{"formula": "amorphous SiO2 with 4.1 OH/nm²", "case": "reaction [C4H11O2Si]* + Mo(CO)6 → [C4H11O2Si]Mo(CO)5* + CO at a full inhibitor layer of butyltrihydroxysilane (bound by Si(nBu)(OH)3 + H* → SiC4H11O2* + H2O; 2.8 per nm²), less one molecule per cell,, slab cell with a surface area of 1.45 nm²", "xc": "HSE06-D3(BJ)//r2SCAN+rVV10", "remark": "not checked against measurements; one patch of a glass that a learned potential made; the slab has a lower form", "apparent activation energy relative to the separated reactants [eV]": 0.58, "ΔE‡ (from the adsorbed state) [eV]": 1.42, "reaction energy with the products still adsorbed, referenced to the separated reactants [eV]": 0.13, "reaction energy between isolated reactants and isolated products [eV]": 0.14}
{"formula": "Ru (0001), bare", "case": "reaction Ru(tmm)(CO)3 → Ru(tmm)(CO)2* + CO* (Ru(tmm)(CO)3 = tricarbonyl(trimethylenemethane)ruthenium) at a full inhibitor layer of trimethylamine (bound by NMe3 → C3H8N* + ½ H2; 3.2 per nm²), slab cell with a surface area of 1.57 nm²", "xc": "r2SCAN+rVV10", "remark": "not checked against measurements; other bonds change too; the inhibitors move aside, over an unknown barrier; the top may be a constrained point on the way into the layer", "apparent activation energy relative to the separated reactants [eV]": 0.64, "ΔETS = ETS(with inhibitor) − ETS(without inhibitor), best site on each surface [eV]": 4.58}
{"formula": "amorphous Si3N4 with 4.3 NH2 and 4.3 NH per nm²", "case": "reaction [C5HF6O2]* + Ru(tmm)(CO)3 → [C5HF6O2]Ru(tmm)(CO)2* + CO (Ru(tmm)(CO)3 = tricarbonyl(trimethylenemethane)ruthenium) at a full inhibitor layer of hexafluoroacetylacetone (enol) (bound by Hhfac + NH2* → C5HO2F6* + NH3; 1.7 per nm²), 1.16 nm² cell", "xc": "r2SCAN+rVV10", "remark": "not checked against measurements; its edge-sharing tetrahedra may be unusually reactive; one patch of a glass that a learned potential made; the slab has a lower form", "apparent activation energy relative to the separated reactants [eV]": 1.56, "ΔE‡ (from the adsorbed state) [eV]": 2.12, "reaction energy with the products still adsorbed, referenced to the separated reactants [eV]": 1.26, "reaction energy between isolated reactants and isolated products [eV]": 1.26}
{"formula": "W (110), bare", "case": "reaction MoOCl4 → MoOCl3* + Cl* at a full inhibitor layer of butanal (bound by butanal → C4H7O* + ½ H2; 4.0 per nm²), slab cell with a surface area of 1.48 nm²", "xc": "r2SCAN+rVV10", "remark": "not checked against measurements; the inhibitors move aside, over an unknown barrier; the top may be a constrained point on the way into the layer", "apparent activation energy relative to the separated reactants [eV]": -1.20}
{"formula": "amorphous HfO2 with 6.7 OH/nm²", "case": "reaction O-H* + Hf(NEtMe)4 → O-Hf(NEtMe)3* + HNEtMe (Hf(NEtMe)4 = tetrakis(ethylmethylamido)hafnium) at a full inhibitor layer of bis(dimethylamino)dimethylsilane (bound by SiMe2(NMe2)2 + H* → SiC4H12N* + C2H7N; 1.7 per nm²), less one molecule per cell,, slab cell with a surface area of 1.19 nm²", "xc": "optB88-vdW//r2SCAN+rVV10", "remark": "not checked against measurements; one patch of a glass that a learned potential made; other bonds change too", "apparent activation energy relative to the separated reactants [eV]": -1.69, "ΔETS = ETS(with inhibitor) − ETS(without inhibitor), best site on each surface [eV]": 0.48, "reaction energy with the products still adsorbed, referenced to the separated reactants [eV]": -1.73, "reaction energy between isolated reactants and isolated products [eV]": -2.60}
{"formula": "unpassivated a-Al2O3 slab without adsorbates", "case": "reaction MoO2Cl2 → MoO2Cl* + Cl* at a full inhibitor layer of (dimethylamino)trimethylsilane (bound by SiMe3(NMe2) → SiC4H12N* + CH3*; 0.9 per nm²), slab cell with a surface area of 1.11 nm²", "xc": "rev-vdW-DF2//r2SCAN+rVV10", "remark": "not checked against measurements; one patch of a glass that a learned potential made", "apparent activation energy relative to the separated reactants [eV]": -0.29, "ΔE‡ (from the adsorbed state) [eV]": 1.23, "reaction energy with the products still adsorbed, referenced to the separated reactants [eV]": -0.98}
{"formula": "clean TiN(100) surface", "case": "reaction Ru(EtCp)2 → C14H17Ru* + H* (by C-H scission, on the surface's metal atoms; Ru(EtCp)2 = bis(ethylcyclopentadienyl)ruthenium) at a full inhibitor layer of N,N-dimethylaniline (bound by PhNMe2 → C8H10N* + ½ H2; 2.2 per nm²), slab cell with a surface area of 1.78 nm²", "xc": "r2SCAN+rVV10", "remark": "not checked against measurements; a higher saddle may lie on the way", "apparent activation energy relative to the separated reactants [eV]": 2.29, "ΔETS = ETS(with inhibitor) − ETS(without inhibitor), best site on each surface [eV]": 1.97}
{"formula": "bare Cu(111)", "case": "reaction RuO4 → RuO3* + O* at a full inhibitor layer of methanethiol (bound by MeSH → CH3S* + ½ H2; 6.1 per nm²), less one molecule per cell,, 1.48 nm² cell", "xc": "r2SCAN+rVV10", "remark": "not checked against measurements; an unconfirmed saddle; the inhibitors move aside, over an unknown barrier", "apparent activation energy relative to the separated reactants [eV]": -2.35, "ΔE‡ (from the adsorbed state) [eV]": 0.67, "ΔETS = ETS(with inhibitor) − ETS(without inhibitor), best site on each surface [eV]": 0.46}